CoPt8 (I4/mmm, No. 139), +1.5% (001) biaxial strain; TM; magnetic moment per atom 0.4 Bohr magnetons per atom
TaTi2MoP4 (Pmm2); LDA; magnetic moment per atom 0.0 Bohr magnetons per atom